Calculated properties

- p(2×1)-O/Mo(110) (0.5 ML, threefold hollow), F atom (bonded to C; one of 6 alike) of intact adsorbed hexafluoroacetylacetone (enol), 0.89 nm⁻² coverage: PBEsol ΔSCF on r2SCAN+rVV10 geometries (remark: not checked against measurements; at best metastable, as a reacted form is lower) core-level F 1s binding-energy shift (relative to F bonded to C in gaseous Hhfac, 1.32 Å from its heavy neighbour, after adding the adsorbate-free surface's work function) -1.80 eV
- hydroxylated monoclinic HfO$_2$($\bar{1}$11) surface (2.3 terminal OH/nm², 2.3 bridging OH/nm²), F atom (in FN; bonded to N) of reacted NF3 (split into FN (on O) and 2 × F (on Hf)), 0.76 nm⁻² coverage: HSE06 ΔSCF on r2SCAN+rVV10 geometries (remark: not checked against measurements; other products may be lower; less sure, as electrons probably drifted into a level that the hole pulls down) F 1s CLS vs. N-bonded F in gas-phase NF$_3$ -3.98 eV
- bare, unpassivated (0001) surface of the α polymorph of Al$_2$O$_3$, F atom (bonded to Al of the surface) of the adsorbed product of the step MoF6 → MoF5* + F*, 0.73 nm⁻² coverage: r2SCAN ΔSCF on r2SCAN+rVV10 geometries (remark: not checked against measurements; the product may have lower forms) F 1s CLS vs. Mo-bonded F in gas-phase MoF$_6$ -4.14 eV, F 1s BE shift, initial-state part (reference: F bonded to Mo in gas-phase MoF$_6$) -4.45 eV, final-state term of ΔBE(F 1s) vs. gas-phase MoF$_6$ (reference F bonded to Mo) 0.31 eV
- silanol-terminated SiO$_2$ (α-cristobalite, (101) face) with 4.9 single ≡Si–OH sites per nm², F atom (bonded to Hf; one of 4 alike) of intact adsorbed HfF4, 0.61 nm⁻² coverage: HSE06 ΔSCF on r2SCAN+rVV10 geometries (remark: not checked against measurements) F 1s CLS vs. Hf-bonded F in gas-phase HfF$_4$ -1.68 eV
- HfZrO$_4$ (HZO) [Pc], F-for-O substitution adjacent to a F-for-O substitution, polar orthorhombic phase, Hf and Zr in alternate (001) planes, charge -2, on the O site with 2 Zr at 2.04 to 2.16 Å and 1 Hf at 2.13 Å and the O site with 2 Zr at 2.03 to 2.16 Å and 1 Hf at 2.13 Å, atom: F with 1 Hf at 2.16 Å, 2 Zr at 2.20 to 2.37 Å, 4 O at 2.52 to 2.75 Å and 1 F at 2.53 Å, part of the defect: r2SCAN ΔSCF (remark: such values missed their lab check, which had only other elements) F 1s core-level shift with respect to F_O in the +1 charge state -0.80 eV, initial-state term of ΔE$_B$(F 1s) (reference: F on the O site, defect charge +1) -0.68 eV, final-state contribution to the F 1s core-level shift relative to F on the O site in charge state +1 -0.12 eV
- uncovered (111) face of CoSi$_2$ with a terminal silicon–cobalt–silicon trilayer, F atom (bonded to Ti, and to Si of the surface; one of 2 alike) of intact adsorbed TiF4, 0.91 nm⁻² coverage: RPBE ΔSCF on r2SCAN+rVV10 geometries (remark: not checked against measurements) F 1s core-electron binding energy shift (ΔCEBE) relative to F bound to Ti in an isolated TiF$_4$ molecule once the adsorbate-free substrate's work function is added -2.06 eV
- bare NiSi (010) substrate (Pnma axes, b < a, c), F atom (bonded to Si of the surface; one of 2 alike) of reacted XeF2 (split into Xe (on Ni) and 2 × F (on Si)), 0.89 nm⁻² coverage: PBEsol ΔSCF on r2SCAN+rVV10 geometries (remark: not checked against measurements; the thin slab distorts; the surface is metastable, as it has a lower form; other products may be lower) F 1s core-electron binding energy shift (ΔCEBE) relative to F bound to Xe in an isolated XeF$_2$ molecule once the adsorbate-free substrate's work function is added -1.67 eV
- Si(100)-(2×1), with one Cl on each dimer atom, F atom (bonded to Si of the surface; F-surface Si 1.65 Å) of reacted NF3 (split into N (on Si) and 3 × F (on Si)), coverage 0.85 per nm²: HSE06 ΔSCF on r2SCAN+rVV10 geometries (remark: not checked against measurements; other products may be lower) F 1s CLS vs. N-bonded F in gas-phase NF$_3$ -3.52 eV
- bare RuAl(110), F atom (bonded to Ta, and to Ru of the surface; one of 2 alike) of intact adsorbed TaF5, coverage 1.00 per nm²: RPBE ΔSCF on r2SCAN+rVV10 geometries (remark: not checked against measurements) ΔE$_B$(F 1s) vs. TaF$_5$(g) (F bound to Ta, 1.88 Å from its heavy neighbor) after adding the work function Φ of the adsorbate-free surface -3.46 eV
- Si0.5Ge0.5(100)-(2×1), with one H on each dimer atom, F atom (bonded to Si of the surface) of reacted XeF2 (split into Xe (with no bond to the surface), F (on Si) and F (on Ge)), coverage 0.82 per nm²: r2SCAN ΔSCF on r2SCAN+rVV10 geometries (remark: not checked against measurements; one random arrangement of the alloy; other products may be lower) F 1s CLS vs. Xe-bonded F in gas-phase XeF$_2$ -0.86 eV, F 1s BE shift, initial-state part (reference: F bonded to Xe in gas-phase XeF$_2$) 0.32 eV, final-state term of ΔBE(F 1s) vs. gas-phase XeF$_2$ (reference F bonded to Xe) -1.18 eV
- wurtzite GaN [P63mc], F on N's site next to F on N's site, charge +2, atom: F with 3 Ga at 2.05 to 2.15 Å and 1 F at 2.53 Å, part of the defect: r2SCAN ΔSCF (remark: such values missed their lab check, which had only other elements) F 1s core-level shift with respect to F_N in the +2 charge state -0.28 eV, initial-state term of ΔE$_B$(F 1s) (reference: F on the N site, defect charge +2) -0.47 eV, final-state contribution to the F 1s core-level shift relative to F on the N site in charge state +2 0.19 eV